First-principles data

- CaTaB₄ (No. 191): DFT (PBE) enthalpy of formation -0.5 eV/atom
- TlLaThN₂ (No. 107): r2SCAN meta-GGA enthalpy of formation -1.3 eV/atom
- SmNiSb (No. 194): r2SCAN meta-GGA enthalpy of formation -0.9 eV/atom
- AcAlSi (No. 12): r2SCAN meta-GGA enthalpy of formation -0.6 eV/atom
- Pd6As2P (I4/mmm): r2SCAN meta-GGA enthalpy of formation -0.4 eV/atom
- TiNb₃WSb₄ (No. 8): DFT (PBE) enthalpy of formation -0.2 eV/atom
- MgNi₄As₂ (No. 136): r2SCAN meta-GGA enthalpy of formation -0.3 eV/atom
- CaPbTeO6 (P312): r2SCAN+rVV10 enthalpy of formation -1.7 eV/atom
- PbSiF₆ (No. 166): HSE06+D3 enthalpy of formation -3.0 eV/atom
- KLiWO₄ (No. 173): r2SCAN+rVV10 enthalpy of formation -2.4 eV/atom
- TbIrSb (No. 216): r2SCAN meta-GGA enthalpy of formation -0.9 eV/atom
- BaGeH (No. 63): r2SCAN+rVV10 enthalpy of formation -0.6 eV/atom
- Sr₂As₂O₇ (No. 12): r2SCAN meta-GGA enthalpy of formation -2.2 eV/atom
- Ba₃MgS₃Cl₂ (No. 193): r2SCAN+rVV10 enthalpy of formation -2.4 eV/atom
- Tl₂PdSe₂ (No. 55): r2SCAN+rVV10 enthalpy of formation -0.4 eV/atom
- NaAcSiSe₄ (No. 40): r2SCAN meta-GGA enthalpy of formation -1.4 eV/atom